Relaxed structures from a DFT study of Ni at the coincidence interface of Rh(111) with Si-terminated 3C-SiC(111)

They can include metastable forms and reference structures, such as a clean host or a free molecule. Learned potentials proposed many of the starting structures, and made any amorphous part.

A periodic cell (C36NiRh83Si36, net moment 2.5 μB), relaxed in r2SCAN with the first 30 atoms held:
156
Lattice="8.0618 4.6545 0 -8.0618 4.6545 0 0 0 25.4217" pbc="T T T"
Si -5.378 3.107 21.382
Si -0.003 3.106 21.382
Si 5.372 3.107 21.382
Si -2.696 4.651 21.382
Si 2.679 4.651 21.382
Si 8.053 4.651 21.382
Si -5.375 6.2 21.382
Si 0 6.201 21.382
Si 5.374 6.201 21.382
C -4.483 4.653 21.872
C 0.892 4.653 21.872
C 6.267 4.653 21.872
C 0.892 1.55 22.005
C -1.796 3.102 22.023
C 3.579 3.101 22.023
C -1.795 6.204 22.005
C 3.579 6.204 22.005
C 0.892 7.756 22.023
Rh -3.145 2.312 23.864
Rh -0.437 2.327 23.864
Rh 2.23 2.311 23.864
Rh -7.18 4.664 23.864
Rh -4.483 4.653 23.932
Rh -1.805 4.665 23.864
Rh 0.892 4.653 23.932
Rh 3.57 4.665 23.864
Rh 6.267 4.653 23.932
Rh -3.124 6.982 23.864
Rh -0.458 6.966 23.864
Rh 2.251 6.982 23.864
Rh 0.891 1.552 0.599
Rh -1.796 6.207 0.599
Rh 3.579 6.207 0.599
Rh -1.8 1.564 0.662
Rh -5.836 3.869 0.663
Rh -3.125 3.877 0.662
Rh -0.461 3.869 0.662
Rh 2.25 3.876 0.662
Rh 4.913 3.869 0.663
Rh -4.487 6.219 0.662
Rh 0.887 6.219 0.662
Rh -0.438 8.531 0.663
Rh -0.454 0.777 2.836
Rh -4.482 3.107 2.835
Rh 0.892 3.102 2.829
Rh -5.829 5.432 2.83
Rh -3.137 5.433 2.83
Rh -0.45 5.43 2.836
Rh 2.237 5.434 2.83
Rh 4.921 5.433 2.83
Rh -1.795 7.757 2.829
Rh -1.795 3.103 2.861
Rh 3.579 3.103 2.865
Rh 0.892 7.758 2.861
Rh -3.14 2.33 5.038
Rh -0.451 2.328 5.038
Rh 2.235 2.332 5.038
Rh -7.167 4.659 5.038
Rh -4.483 4.658 5.04
Rh -1.795 4.659 5.038
Rh 0.893 4.655 5.04
Rh 3.581 4.657 5.038
Rh 6.264 4.656 5.04
Rh -3.14 6.982 5.038
Rh -0.455 6.986 5.037
Rh 2.235 6.981 5.038
Rh -1.786 1.55 7.23
Rh 0.895 1.556 7.248
Rh -5.827 3.893 7.231
Rh -3.148 3.878 7.231
Rh -0.452 3.894 7.231
Rh 2.237 3.873 7.238
Rh 4.912 3.886 7.238
Rh -4.475 6.217 7.237
Rh -1.797 6.211 7.248
Rh 0.9 6.205 7.23
Rh 3.579 6.207 7.249
Rh -0.46 8.533 7.23
Rh -0.462 0.761 9.427
Rh -4.493 3.125 9.426
Rh -1.795 3.107 9.389
Rh 0.897 3.118 9.42
Ni 3.579 3.107 9.368
Rh -3.152 5.433 9.422
Rh -0.43 5.433 9.426
Rh 2.242 5.4 9.425
Rh 4.93 5.424 9.421
Rh -5.799 5.456 9.424
Rh -1.828 7.773 9.424
Rh 0.891 7.762 9.387
Rh -3.128 2.32 11.585
Rh -0.446 2.349 11.584
Rh 2.279 2.333 11.562
Rh 3.557 4.622 11.562
Rh -7.188 4.657 11.584
Rh -1.812 4.656 11.585
Rh -3.16 7.026 11.562
Rh -0.44 6.972 11.584
Rh 2.243 7.005 11.583
Rh 0.896 4.661 11.748
Rh 6.265 4.658 11.748
Rh -4.484 4.664 11.75
Si -2.718 1.599 13.798
Si 2.653 1.597 13.79
Si -0.033 3.056 13.799
Si -8.012 4.654 13.798
Si -2.636 4.652 13.799
Si 2.738 4.657 13.79
Si -0.032 6.252 13.797
Si -2.716 7.708 13.79
Si 2.657 7.71 13.798
C -4.483 4.654 14.345
C 0.892 4.654 14.344
C 6.266 4.653 14.344
C 0.892 1.551 14.493
C -1.795 3.102 14.499
C 3.579 3.102 14.489
C -1.796 6.206 14.493
C 3.579 6.204 14.493
C 0.892 7.757 14.496
Si -4.483 4.654 16.311
Si 0.892 4.654 16.311
Si 6.266 4.653 16.311
Si 0.892 1.55 16.359
Si -1.795 3.102 16.363
Si 3.579 3.102 16.357
Si -1.796 6.205 16.359
Si 3.579 6.204 16.359
Si 0.892 7.756 16.361
C -0.905 1.54 16.962
C -3.594 3.112 16.962
C 1.782 3.112 16.961
C -6.262 4.654 16.962
C -0.888 4.654 16.962
C 4.487 4.653 16.961
C -3.593 6.195 16.961
C 1.782 6.194 16.962
C -0.906 7.767 16.962
Si -0.904 1.542 18.858
Si -3.592 3.109 18.858
Si 1.783 3.109 18.857
Si -6.266 4.654 18.858
Si -0.891 4.654 18.858
Si 4.483 4.653 18.857
Si -3.591 6.197 18.857
Si 1.784 6.197 18.858
Si -0.904 7.763 18.858
C -2.698 1.563 19.473
C 2.677 1.563 19.473
C -0.012 3.09 19.473
C -8.052 4.652 19.473
C -2.677 4.652 19.473
C 2.698 4.652 19.473
C -0.01 6.217 19.473
C -2.699 7.744 19.473
C 2.675 7.744 19.473

A periodic cell (C36NiRh83Si36, net moment 2.8 μB), relaxed in r2SCAN with the first 30 atoms held:
156
Lattice="8.0618 4.6545 0 -8.0618 4.6545 0 0 0 25.4217" pbc="T T T"
Si -5.378 3.107 21.382
Si -0.003 3.106 21.382
Si 5.372 3.107 21.382
Si -2.696 4.651 21.382
Si 2.679 4.651 21.382
Si 8.053 4.651 21.382
Si -5.375 6.2 21.382
Si 0 6.201 21.382
Si 5.374 6.201 21.382
C -4.483 4.653 21.872
C 0.892 4.653 21.872
C 6.267 4.653 21.872
C 0.892 1.55 22.005
C -1.796 3.102 22.023
C 3.579 3.101 22.023
C -1.795 6.204 22.005
C 3.579 6.204 22.005
C 0.892 7.756 22.023
Rh -3.145 2.312 23.864
Rh -0.437 2.327 23.864
Rh 2.23 2.311 23.864
Rh -7.18 4.664 23.864
Rh -4.483 4.653 23.932
Rh -1.805 4.665 23.864
Rh 0.892 4.653 23.932
Rh 3.57 4.665 23.864
Rh 6.267 4.653 23.932
Rh -3.124 6.982 23.864
Rh -0.458 6.966 23.864
Rh 2.251 6.982 23.864
Rh 0.892 1.551 0.598
Rh -1.795 6.206 0.598
Rh 3.58 6.206 0.598
Rh -1.799 1.564 0.662
Rh -5.836 3.868 0.662
Rh -3.123 3.875 0.662
Rh -0.461 3.867 0.662
Rh 2.25 3.876 0.662
Rh 4.914 3.867 0.661
Rh -4.487 6.218 0.661
Rh 0.889 6.218 0.661
Rh -0.438 8.53 0.662
Rh -0.449 0.776 2.83
Rh -4.479 3.101 2.828
Rh 0.894 3.102 2.829
Rh -5.826 5.43 2.832
Rh -3.135 5.43 2.829
Rh -0.452 5.43 2.829
Rh 2.239 5.434 2.835
Rh 4.923 5.43 2.829
Rh -1.796 7.754 2.834
Rh -1.791 3.101 2.866
Rh 3.58 3.102 2.86
Rh 0.893 7.756 2.859
Rh -3.14 2.329 5.037
Rh -0.448 2.324 5.039
Rh 2.235 2.328 5.037
Rh -7.165 4.657 5.036
Rh -4.482 4.655 5.036
Rh -1.793 4.659 5.037
Rh 0.893 4.653 5.038
Rh 3.584 4.654 5.036
Rh 6.269 4.655 5.037
Rh -3.137 6.979 5.037
Rh -0.449 6.984 5.036
Rh 2.239 6.98 5.038
Rh -1.783 1.552 7.229
Rh -5.827 3.898 7.232
Rh -3.148 3.876 7.23
Rh -0.455 3.888 7.227
Rh 2.231 3.872 7.229
Rh 4.924 3.887 7.229
Rh -4.483 6.199 7.236
Rh -1.795 6.209 7.249
Rh 0.905 6.205 7.23
Rh 3.58 6.207 7.249
Rh -0.455 8.53 7.229
Rh 0.9 1.548 7.252
Rh -0.435 0.759 9.425
Rh -4.501 3.138 9.421
Rh -1.791 3.102 9.387
Rh 0.895 3.104 9.419
Rh 3.573 3.083 9.386
Ni -5.8 5.431 9.409
Rh -3.165 5.415 9.425
Rh -0.429 5.429 9.422
Rh 2.231 5.411 9.427
Rh 4.946 5.431 9.421
Rh -1.802 7.774 9.427
Rh 0.907 7.774 9.387
Rh -3.118 2.311 11.581
Rh -0.433 2.343 11.581
Rh 2.257 2.279 11.559
Rh -1.803 4.647 11.583
Rh 3.569 4.646 11.583
Rh -7.15 4.667 11.575
Rh -3.13 6.997 11.583
Rh -0.429 6.966 11.582
Rh 2.252 7.001 11.583
Rh -4.469 4.646 11.71
Rh 0.905 4.652 11.749
Rh 6.279 4.648 11.758
Si -2.721 1.6 13.799
Si 2.654 1.604 13.794
Si -0.035 3.058 13.799
Si -8.013 4.656 13.788
Si -2.644 4.657 13.795
Si 2.737 4.659 13.798
Si -0.035 6.253 13.798
Si -2.721 7.711 13.799
Si 2.656 7.715 13.8
C 0.89 4.656 14.345
C 6.265 4.656 14.342
C -4.487 4.659 14.35
C 0.889 1.553 14.492
C -1.799 3.106 14.495
C 3.576 3.106 14.496
C -1.798 6.206 14.496
C 3.577 6.209 14.497
C 0.889 7.76 14.492
Si -4.485 4.657 16.312
Si 0.891 4.655 16.311
Si 6.266 4.655 16.311
Si 0.89 1.551 16.359
Si -1.798 3.104 16.361
Si 3.577 3.104 16.361
Si -1.798 6.206 16.361
Si 3.578 6.207 16.362
Si 0.889 7.759 16.36
C -0.907 1.542 16.961
C -3.595 3.115 16.964
C 1.779 3.113 16.962
C -6.265 4.655 16.963
C -0.889 4.655 16.962
C 4.486 4.656 16.962
C -3.594 6.197 16.964
C 1.78 6.196 16.961
C -0.908 7.768 16.962
Si -0.905 1.543 18.858
Si -3.592 3.11 18.858
Si 1.782 3.109 18.858
Si -6.267 4.655 18.858
Si -0.892 4.654 18.858
Si 4.483 4.655 18.858
Si -3.592 6.198 18.859
Si 1.782 6.198 18.858
Si -0.905 7.764 18.858
C -2.698 1.564 19.473
C 2.676 1.564 19.473
C -0.013 3.09 19.473
C -8.053 4.653 19.473
C -2.678 4.653 19.474
C 2.697 4.653 19.472
C -0.011 6.218 19.473
C -2.7 7.745 19.473
C 2.674 7.745 19.473

A periodic cell (C36NiRh83Si36, net moment 2 μB), relaxed in r2SCAN with the first 30 atoms held:
156
Lattice="8.0618 4.6545 0 -8.0618 4.6545 0 0 0 25.4217" pbc="T T T"
Si -5.378 3.107 21.382
Si -0.003 3.106 21.382
Si 5.372 3.107 21.382
Si -2.696 4.651 21.382
Si 2.679 4.651 21.382
Si 8.053 4.651 21.382
Si -5.375 6.2 21.382
Si 0 6.201 21.382
Si 5.374 6.201 21.382
C -4.483 4.653 21.872
C 0.892 4.653 21.872
C 6.267 4.653 21.872
C 0.892 1.55 22.005
C -1.796 3.102 22.023
C 3.579 3.101 22.023
C -1.795 6.204 22.005
C 3.579 6.204 22.005
C 0.892 7.756 22.023
Rh -3.145 2.312 23.864
Rh -0.437 2.327 23.864
Rh 2.23 2.311 23.864
Rh -7.18 4.664 23.864
Rh -4.483 4.653 23.932
Rh -1.805 4.665 23.864
Rh 0.892 4.653 23.932
Rh 3.57 4.665 23.864
Rh 6.267 4.653 23.932
Rh -3.124 6.982 23.864
Rh -0.458 6.966 23.864
Rh 2.251 6.982 23.864
Rh 0.891 1.552 0.597
Rh -1.796 6.207 0.598
Rh 3.579 6.207 0.598
Rh -1.8 1.565 0.659
Rh -5.836 3.869 0.66
Rh -3.125 3.876 0.66
Rh -0.462 3.868 0.658
Rh 2.25 3.876 0.658
Rh 4.913 3.869 0.66
Rh -4.487 6.219 0.66
Rh 0.887 6.219 0.658
Rh -0.438 8.531 0.66
Rh -0.451 0.778 2.827
Rh -4.482 3.103 2.827
Rh 0.892 3.103 2.826
Rh -5.828 5.431 2.828
Rh -3.139 5.433 2.828
Rh -0.453 5.432 2.827
Rh 2.237 5.433 2.827
Rh 4.921 5.432 2.827
Rh -1.795 7.757 2.826
Rh -1.795 3.104 2.857
Rh 3.578 3.104 2.857
Rh 0.892 7.757 2.857
Rh -3.143 2.33 5.035
Rh -0.453 2.325 5.031
Rh 2.234 2.33 5.03
Rh -7.168 4.66 5.035
Rh -4.483 4.656 5.034
Rh -1.795 4.658 5.031
Rh 0.891 4.656 5.032
Rh 3.582 4.658 5.031
Rh 6.266 4.656 5.033
Rh -3.138 6.981 5.036
Rh -0.455 6.987 5.031
Rh 2.235 6.983 5.031
Rh -1.786 1.552 7.225
Rh 0.891 1.551 7.238
Rh -5.828 3.89 7.226
Rh -3.146 3.879 7.225
Rh -0.456 3.89 7.218
Rh 2.23 3.876 7.217
Rh 4.92 3.893 7.226
Rh -4.477 6.207 7.224
Rh -1.799 6.211 7.238
Rh 0.899 6.209 7.217
Rh 3.582 6.211 7.238
Rh -0.461 8.531 7.226
Rh -0.461 0.768 9.433
Rh -4.492 3.121 9.427
Rh -1.794 3.107 9.389
Rh 0.883 3.125 9.406
Rh 3.577 3.109 9.389
Rh -5.81 5.435 9.428
Rh -3.149 5.419 9.428
Rh -0.432 5.432 9.408
Rh 2.223 5.418 9.408
Rh 4.936 5.433 9.432
Rh -1.802 7.774 9.431
Rh 0.889 7.76 9.388
Rh -3.126 2.317 11.587
Rh 2.238 2.335 11.583
Rh -0.423 2.394 11.586
Rh -7.192 4.655 11.586
Rh -1.797 4.655 11.582
Ni 0.892 4.661 11.644
Rh 3.513 4.654 11.587
Rh -0.415 6.932 11.588
Rh -3.133 7.008 11.586
Rh 2.231 6.991 11.582
Rh -4.483 4.661 11.773
Rh 6.266 4.66 11.772
Si -2.72 1.601 13.805
Si 2.653 1.602 13.801
Si -0.025 3.062 13.803
Si -8.008 4.654 13.806
Si -2.632 4.654 13.801
Si 2.73 4.655 13.802
Si -0.028 6.245 13.802
Si -2.719 7.707 13.806
Si 2.655 7.705 13.802
C -4.483 4.654 14.342
C 6.267 4.654 14.345
C 0.892 4.654 14.36
C 0.891 1.552 14.501
C -1.793 3.102 14.501
C 3.578 3.104 14.501
C -1.794 6.206 14.501
C 3.579 6.204 14.501
C 0.891 7.755 14.501
Si -4.483 4.654 16.313
Si 0.892 4.654 16.312
Si 6.266 4.654 16.315
Si 0.893 1.551 16.366
Si -1.795 3.103 16.366
Si 3.578 3.102 16.366
Si -1.795 6.204 16.366
Si 3.578 6.205 16.365
Si 0.893 7.755 16.366
C -0.906 1.54 16.965
C -3.593 3.113 16.965
C 1.782 3.112 16.969
C -6.261 4.654 16.965
C -0.888 4.654 16.969
C 4.487 4.654 16.965
C -3.593 6.194 16.965
C 1.782 6.195 16.969
C -0.906 7.767 16.965
Si -0.904 1.543 18.86
Si -3.592 3.11 18.86
Si 1.783 3.109 18.86
Si -6.265 4.653 18.86
Si -0.891 4.653 18.86
Si 4.484 4.653 18.86
Si -3.591 6.196 18.86
Si 1.784 6.197 18.86
Si -0.904 7.764 18.86
C -2.698 1.563 19.474
C 2.677 1.563 19.475
C -0.012 3.09 19.475
C -8.051 4.652 19.474
C -2.677 4.652 19.475
C 2.698 4.652 19.475
C -0.01 6.218 19.475
C -2.699 7.744 19.474
C 2.676 7.744 19.475

A periodic cell (C36NiRh83Si36), relaxed in r2SCAN with the first 30 atoms held:
156
Lattice="8.0618 4.6545 0 -8.0618 4.6545 0 0 0 25.4217" pbc="T T T"
Si -5.378 3.107 21.382
Si -0.003 3.106 21.382
Si 5.372 3.107 21.382
Si -2.696 4.651 21.382
Si 2.679 4.651 21.382
Si 8.053 4.651 21.382
Si -5.375 6.2 21.382
Si 0 6.201 21.382
Si 5.374 6.201 21.382
C -4.483 4.653 21.872
C 0.892 4.653 21.872
C 6.267 4.653 21.872
C 0.892 1.55 22.005
C -1.796 3.102 22.023
C 3.579 3.101 22.023
C -1.795 6.204 22.005
C 3.579 6.204 22.005
C 0.892 7.756 22.023
Rh -3.145 2.312 23.864
Rh -0.437 2.327 23.864
Rh 2.23 2.311 23.864
Rh -7.18 4.664 23.864
Rh -4.483 4.653 23.932
Rh -1.805 4.665 23.864
Rh 0.892 4.653 23.932
Rh 3.57 4.665 23.864
Rh 6.267 4.653 23.932
Rh -3.124 6.982 23.864
Rh -0.458 6.966 23.864
Rh 2.251 6.982 23.864
Rh 0.891 1.553 0.598
Rh -1.796 6.207 0.599
Rh 3.578 6.207 0.6
Rh -1.801 1.565 0.663
Rh -5.837 3.869 0.663
Rh -3.125 3.877 0.663
Rh -0.462 3.869 0.663
Rh 2.249 3.876 0.663
Rh 4.912 3.869 0.663
Rh -4.487 6.219 0.662
Rh 0.887 6.22 0.663
Rh -0.438 8.531 0.664
Rh -0.452 0.779 2.833
Rh -4.483 3.104 2.831
Rh 0.892 3.104 2.832
Rh -5.829 5.434 2.833
Rh -3.138 5.434 2.833
Rh -0.454 5.433 2.833
Rh 2.236 5.434 2.834
Rh 4.92 5.433 2.833
Rh -1.796 7.758 2.832
Rh -1.795 3.105 2.864
Rh 3.578 3.104 2.864
Rh 0.891 7.759 2.864
Rh -3.142 2.333 5.038
Rh -0.453 2.328 5.041
Rh 2.232 2.332 5.043
Rh -7.17 4.661 5.038
Rh -4.484 4.658 5.04
Rh -1.793 4.659 5.042
Rh 0.891 4.658 5.041
Rh 3.579 4.662 5.041
Rh 6.263 4.657 5.043
Rh -3.14 6.982 5.04
Rh -0.456 6.986 5.038
Rh 2.234 6.985 5.043
Rh -1.787 1.555 7.231
Rh -5.83 3.893 7.23
Rh -3.147 3.879 7.232
Rh -0.45 3.889 7.238
Rh 2.226 3.876 7.236
Rh 4.919 3.892 7.232
Rh -4.476 6.207 7.237
Rh 0.898 6.207 7.232
Rh 3.579 6.209 7.25
Rh -0.458 8.534 7.231
Rh 0.893 1.557 7.257
Rh -1.796 6.211 7.251
Rh -0.463 0.767 9.433
Rh -4.498 3.125 9.429
Rh -1.798 3.112 9.391
Rh 3.563 3.104 9.403
Rh -3.151 5.421 9.436
Rh -0.436 5.434 9.433
Rh 2.225 5.422 9.433
Rh 4.939 5.436 9.432
Rh -1.809 7.779 9.429
Rh 0.892 7.765 9.39
Rh 0.901 3.117 9.459
Rh -5.801 5.445 9.452
Rh -3.134 2.326 11.592
Ni 2.236 2.322 11.565
Rh -0.439 2.352 11.581
Rh 3.547 4.648 11.579
Rh -7.191 4.672 11.583
Rh -1.825 4.658 11.589
Rh -3.151 7.01 11.581
Rh -0.443 6.979 11.594
Rh 2.235 7.015 11.588
Rh 0.901 4.642 11.777
Rh -4.523 4.726 11.821
Rh 6.26 4.666 11.772
Si -2.72 1.6 13.801
Si 2.663 1.586 13.759
Si -0.033 3.058 13.797
Si -8.011 4.653 13.795
Si -2.63 4.652 13.804
Si 2.737 4.656 13.796
Si -0.034 6.257 13.801
Si -2.717 7.709 13.794
Si 2.656 7.703 13.803
C -4.478 4.646 14.342
C 0.89 4.657 14.344
C 6.266 4.653 14.345
C 0.901 1.554 14.476
C -1.792 3.1 14.501
C 3.572 3.095 14.476
C -1.797 6.207 14.5
C 3.579 6.201 14.5
C 0.892 7.759 14.5
Si 0.897 1.551 16.349
Si 3.576 3.098 16.35
Si -4.482 4.653 16.309
Si 0.892 4.654 16.311
Si 6.267 4.652 16.31
Si -1.794 3.101 16.364
Si -1.795 6.205 16.363
Si 3.579 6.203 16.363
Si 0.892 7.756 16.363
C -0.901 1.538 16.957
C -3.592 3.111 16.962
C 1.782 3.112 16.957
C 4.486 4.649 16.957
C -6.261 4.655 16.958
C -0.887 4.654 16.963
C -3.594 6.194 16.959
C 1.782 6.194 16.963
C -0.906 7.767 16.964
Si -0.902 1.541 18.856
Si -3.591 3.109 18.858
Si 1.783 3.108 18.856
Si -6.265 4.654 18.857
Si -0.89 4.653 18.859
Si 4.483 4.651 18.855
Si -3.592 6.197 18.857
Si 1.783 6.196 18.859
Si -0.904 7.763 18.859
C -2.697 1.561 19.47
C 2.677 1.563 19.472
C -0.011 3.089 19.472
C -8.051 4.652 19.472
C -2.677 4.652 19.472
C 2.698 4.651 19.472
C -0.01 6.217 19.473
C -2.699 7.743 19.472
C 2.676 7.744 19.472

A slab (C36NiRh84Si36, net moment 0.4 μB), relaxed in r2SCAN with the first 30 atoms held:
157
Lattice="8.0618 4.6545 0 -8.0618 4.6545 0 0 0 36.14" pbc="T T F"
Si -5.377 3.107 14.035
Si -0.003 3.106 14.035
Si 5.372 3.107 14.035
Si -2.696 4.651 14.035
Si 2.679 4.651 14.035
Si 8.054 4.651 14.035
Si -5.374 6.2 14.035
Si 0 6.201 14.035
Si 5.375 6.201 14.035
C -4.483 4.653 14.525
C 0.892 4.653 14.525
C 6.267 4.653 14.525
C 0.892 1.55 14.658
C -1.795 3.102 14.677
C 3.579 3.101 14.677
C -1.795 6.204 14.658
C 3.579 6.204 14.658
C 0.892 7.756 14.677
Rh -3.145 2.312 16.517
Rh -0.436 2.327 16.517
Rh 2.23 2.311 16.517
Rh -7.179 4.664 16.517
Rh -1.804 4.665 16.517
Rh 3.57 4.665 16.517
Rh -3.123 6.982 16.517
Rh -0.457 6.966 16.517
Rh 2.251 6.982 16.517
Rh -4.483 4.653 16.585
Rh 0.892 4.653 16.585
Rh 6.267 4.653 16.585
Ni -6.272 4.652 4.843
Si -2.682 1.561 6.454
Si 0.006 3.084 6.534
Si -5.431 3.193 6.462
Si -7.95 4.652 6.472
Si -2.708 4.652 6.532
Si 2.675 4.653 6.473
Si -5.431 6.112 6.461
Si 0.006 6.221 6.534
Si -2.682 7.744 6.454
C 3.563 3.069 7
C 6.309 4.653 6.996
C 3.563 6.236 7
C -1.794 3.101 7.088
C 0.893 4.653 7.085
C -1.794 6.204 7.087
C 0.885 1.567 7.186
C -4.464 4.653 7.177
C 0.885 7.739 7.186
Si 6.283 4.653 8.949
Si 0.891 1.553 9.044
Si -1.797 3.098 9.003
Si 3.572 3.088 8.954
Si -4.48 4.653 9.036
Si 0.895 4.653 8.999
Si -1.797 6.207 9.002
Si 3.572 6.217 8.953
Si 0.891 7.753 9.045
C 4.479 4.653 9.544
C -0.909 1.543 9.615
C -3.588 3.094 9.614
C 1.794 3.109 9.616
C -6.271 4.653 9.646
C -0.897 4.653 9.607
C -3.588 6.21 9.614
C 1.795 6.196 9.616
C -0.909 7.762 9.615
Si -0.906 1.544 11.514
Si -3.589 3.097 11.514
Si 1.792 3.107 11.515
Si -6.271 4.653 11.53
Si -0.897 4.653 11.511
Si 4.478 4.653 11.484
Si -3.588 6.208 11.514
Si 1.793 6.198 11.515
Si -0.907 7.761 11.514
C 2.68 1.562 12.128
C -0.01 3.091 12.118
C 5.361 3.098 12.118
C -8.057 4.652 12.127
C -2.682 4.652 12.118
C 2.701 4.652 12.119
C -0.008 6.215 12.118
C 5.363 6.209 12.118
C 2.678 7.744 12.128
Rh 0.89 1.548 18.67
Rh -1.801 1.562 18.736
Rh -5.837 3.867 18.736
Rh -3.127 3.872 18.736
Rh -0.462 3.867 18.735
Rh 2.247 3.872 18.736
Rh 4.912 3.867 18.735
Rh -4.488 6.217 18.736
Rh -1.797 6.203 18.67
Rh 0.887 6.217 18.736
Rh 3.577 6.203 18.67
Rh -0.44 8.526 18.736
Rh -0.454 0.773 20.903
Rh -4.486 3.098 20.903
Rh -1.798 3.099 20.933
Rh 0.889 3.097 20.903
Rh 3.576 3.099 20.933
Rh -5.831 5.427 20.904
Rh -3.142 5.427 20.903
Rh -0.457 5.427 20.904
Rh 2.233 5.427 20.903
Rh 4.918 5.427 20.904
Rh -1.799 7.752 20.903
Rh 0.889 7.754 20.933
Rh -3.145 2.324 23.107
Rh -0.455 2.321 23.107
Rh 2.229 2.324 23.107
Rh -7.172 4.652 23.107
Rh -4.486 4.65 23.11
Rh -1.798 4.652 23.107
Rh 0.888 4.65 23.11
Rh 3.577 4.652 23.107
Rh 6.262 4.65 23.11
Rh -3.142 6.975 23.107
Rh -0.458 6.978 23.107
Rh 2.232 6.975 23.107
Rh -1.8 1.546 25.315
Rh 0.887 1.547 25.309
Rh -5.831 3.874 25.314
Rh -3.145 3.874 25.315
Rh -0.457 3.874 25.314
Rh 2.229 3.874 25.315
Rh 4.918 3.874 25.314
Rh -4.488 6.2 25.315
Rh -1.8 6.201 25.309
Rh 0.887 6.2 25.315
Rh 3.574 6.201 25.309
Rh -0.458 8.528 25.315
Rh -0.455 0.771 27.492
Rh -4.488 3.098 27.492
Rh -1.8 3.098 27.493
Rh 0.887 3.098 27.492
Rh 3.575 3.098 27.493
Rh -5.831 5.426 27.492
Rh -3.142 5.426 27.492
Rh -0.457 5.426 27.492
Rh 2.232 5.426 27.492
Rh 4.918 5.426 27.492
Rh -1.8 7.752 27.492
Rh 0.887 7.753 27.493
Rh -3.147 2.32 29.645
Rh -0.458 2.32 29.645
Rh 2.227 2.32 29.645
Rh -7.178 4.65 29.645
Rh -4.49 4.648 29.645
Rh -1.803 4.65 29.645
Rh 0.885 4.648 29.645
Rh 3.571 4.65 29.645
Rh 6.259 4.648 29.645
Rh -3.145 6.975 29.645
Rh -0.46 6.974 29.645
Rh 2.229 6.975 29.645
